Simulation summary

La$_{3}$PdZn$_{2}$ (P4/mmm, #123) by r2SCAN meta-GGA => incompressibility K 56.2 GPa
In$_{2}$NbBr$_{4}$Cl$_{2}$ (C2/m, #12) by HSE06 hybrid DFT => highest Nb on-site moment magnitude within atom-centered spheres 0.61 μ_B
AuZnBi (R-3m) by r2SCAN+rVV10 => Bader partial charge averaged over Au sites -0.86 e, Bader partial charge averaged over Zn sites 0.53 e, Bader partial charge averaged over Bi sites 0.33 e
PrIG (Pr$_{3}$Fe$_{5}$O$_{12}$) by r2SCAN+U => μ_O (excl. 4f moments) 0.07 μ_B
Y$_{4}$O$_{4}$Te$_{3}$ (Amm2, #38) by HSE06 hybrid DFT => computed direct band gap 1.06 eV, computed electronic band gap E$_{g}$ with SOC included 1.06 eV, computed minimum direct band gap with spin-orbit coupling 1.07 eV
NaBa$_{3}$Pu$_{2}$O$_{9}$ (Cm, #8) by r2SCAN shifted to the HSE06 gap => refractive index in the long-wavelength limit 2.08, ε$_{inf}$ 4.31, index of refraction at 589 nm 2.17, zero-frequency electronic birefringence Δn(0) 0.062, refractive-index anisotropy at 589 nm 0.111, direct absorption edge (α = 1 μm⁻¹) 2.62 eV
thiospinel copper cobalt sulfide by r2SCAN meta-GGA => bare plasma frequency ω$_{pl}$ 2.52 eV, r.m.s. Fermi speed 2.43 ×10⁵ m/s, λ × ρ$_{0}$ 20.2 ×10⁻¹⁶ Ω m²
La3Fe7B2 (R-3m) by r2SCAN meta-GGA => B-site V$_{zz}$ -0.06 ×10²¹ V/m², η of the EFG at B 0.00, absolute value of the nuclear quadrupole coupling constant of boron 0.058 MHz, highest pure quadrupole resonance frequency of boron 0.029 MHz
C17H18N2OS (P-1) by r2SCAN+rVV10 shifted to the HSE06 gap => refractive index in the long-wavelength limit 1.77, ε$_{inf}$ 3.14, index of refraction at 589 nm 1.82, zero-frequency electronic birefringence Δn(0) 0.221, refractive-index anisotropy at 589 nm 0.245, Abbe number (ν$_{d}$) 21
Yb$_{2}$PdGe$_{6}$ (Cmce, #64) by r2SCAN meta-GGA => resistivity–mean free path product along the worst axis 42.2 ×10⁻¹⁶ Ω m²
Y5Ir2Pd (I4/mcm) by r2SCAN meta-GGA => total magnetic moment per atom 0.04 Bohr magnetons per atom
K$_{2}$NdErSe$_{4}$ (P2/m, #10) by r2SCAN+rVV10 shifted to the HSE06 gap (remark: 4f levels left out) => computed optical absorption onset relative to E$_{g}$ 0.62 eV, direct absorption edge (α = 10 μm⁻¹) 3.45 eV, optical absorption coefficient for vertical transitions at a wavelength of 589 nm 0.00 per μm, ideal solar conversion efficiency of a 0.5 micron thick PV cell without phonon-assisted absorption 3.1 %
rippite (KNbSi$_{2}$O$_{7}$) by r2SCAN meta-GGA => electron DOS effective mass 2.5 mₑ, effective conduction band density of states (300 K) 9.8e+19 per cm³, splitting between the lowest and second-lowest conduction bands 0.03 eV, m$_{h}$ 2.8 mₑ, hole DOS mass m$_{dh}$ 7.3 mₑ, N$_{v}$ at 300 K 4.9e+20 per cm³
NiTeF$_{2}$ (R-3m, #166) by r2SCAN+U+rVV10 => Ni-site V$_{zz}$ 0.18 ×10²¹ V/m², η of the EFG at Ni 0.00, absolute value of the nuclear quadrupole coupling constant of nickel 0.721 MHz, highest pure quadrupole resonance frequency of nickel 0.361 MHz, Te-site V$_{zz}$ -74.6 ×10²¹ V/m², η of the EFG at Te 0.00
AcCrO3 (Pm-3m) by r2SCAN+U => m$_{e}$* 0.85 mₑ
SrZn2GaAl (Imm2) by r2SCAN meta-GGA => imaginary part of the interband dielectric function at 3 eV 15, imaginary part of the interband dielectric function at 5 eV 4.7
K$_{2}$CaCdAs$_{2}$ (P-4m2, #115) by HSE06 hybrid DFT => computed direct band gap 1.40 eV, computed electronic band gap E$_{g}$ with SOC included 1.31 eV
CeRh$_{2}$O$_{5}$ (Pnma, #62) by r2SCAN meta-GGA => Bader partial charge averaged over Ce sites 2.35 e, Bader partial charge averaged over Rh sites 1.40 e, Bader partial charge averaged over O sites -1.03 e
SrAcCoO$_{4}$ (Ama2, #40) by HSE06 hybrid DFT => computed energy gap for one spin direction 3.70 eV
Ca2Ag3GaAl4 (P-4m2) by r2SCAN meta-GGA => L* (CIELAB colour) 82, CIELAB a* -3, b* 8, C* value in CIELAB color space 8
C$_{34}$H$_{28}$N$_{6}$O$_{2}$ (P-1, #2) by r2SCAN+rVV10 => average Bader volume per C atom 9.8 Å³, average Bader volume per H atom 6.2 Å³, average Bader volume per O atom 14.1 Å³, average Bader volume per N atom 15.8 Å³
indium antimonate (P2$_{1}$/c, #14) by r2SCAN meta-GGA => energy offset between the first and second valence bands 0.00 eV
Ca$_{2}$ZnWO$_{6}$ (C2/m, #12) by r2SCAN meta-GGA => bulk elastic modulus 155 GPa
C20H16N4O16Yb2 (P-1) by r2SCAN+rVV10 => Bader partial charge averaged over N sites -1.31 e, Bader partial charge averaged over H sites 0.42 e, Bader partial charge averaged over Yb sites 2.27 e, Bader partial charge averaged over C sites 0.72 e, Bader partial charge averaged over O sites -1.28 e